Calculated properties

gas-phase reaction Ir(OAc)3 → Ir(OAc)2 + OAc by CCSD(T)//PBE0-D3(BJ) (remark: not checked against measurements; the program warned about an electronic state) -> bond-breaking enthalpy at 298 K 330.7 kJ/mol